First-principles data

At the r2SCAN ΔSCF on r2SCAN+rVV10 geometries level, a surface Si atom (bonded to 2 Si and Ge, and to Zn of the adsorbate; level with the adsorbate-free surface's top heavy atom) beside the adsorbed product of the step Si-H* + ZnEt2 → Si-ZnEt* + C2H6 on dimerized (100) surface of Si0.5Ge0.5 with (2×1) periodicity and one hydrogen atom adsorbed on each dimer atom (areal coverage of 0.82 per square nanometer) (remark: its lab check passed, but had no case like this; one random arrangement of the alloy; the product may have lower forms) shows a core-level Si 2p3/2 binding energy (from the vacuum level of the adsorbate-free surface, calibrated to one measured line) of 103.72 eV, a core-level Si 2p3/2 binding-energy shift (relative to the substrate's own line) of -0.23 eV, an initial-state part of the Si 2p3/2 shift (relative to the substrate's own line) of -0.34 eV and a final-state (screening) part of the Si 2p3/2 shift (relative to the substrate's own line) of 0.11 eV. At the r2SCAN ΔSCF on r2SCAN+rVV10 geometries level, a surface Si atom (bonded to 3 Si, and to O of the adsorbate; 0.1 Å above the adsorbate-free surface's top heavy atom) beside reacted hexafluoroacetylacetone (enol) (turned into C5H3F6O2 (with H from the slab, on Si)) on Si(110), with one H on each top Si atom (coverage 0.80 per nm²) (remark: its lab check passed, but had no case like this; other products may be lower) shows a core-level Si 2p3/2 binding energy (from the vacuum level of the adsorbate-free surface, calibrated to one measured line) of 104.92 eV, a core-level Si 2p3/2 binding-energy shift (relative to the substrate's own line) of 1.04 eV, an initial-state part of the Si 2p3/2 shift (relative to the substrate's own line) of 0.67 eV and a final-state (screening) part of the Si 2p3/2 shift (relative to the substrate's own line) of 0.37 eV. At the HSE06 ΔSCF on r2SCAN+rVV10 geometries level, a surface Si atom (bonded to 3 N, and to Cl of the adsorbate; 0.2 Å above the adsorbate-free surface's top heavy atom) beside intact adsorbed SiCl4 on bare β-Si3N4(10-10) (coverage 0.76 per nm²) (remark: its lab check passed, but had no case like this; at best metastable, as a reacted form is lower) shows a core-level Si 2p3/2 binding energy (from the vacuum level of the adsorbate-free surface, calibrated to one measured line) of 108.42 eV and a core-level Si 2p3/2 binding-energy shift (relative to the substrate's own line) of 0.98 eV.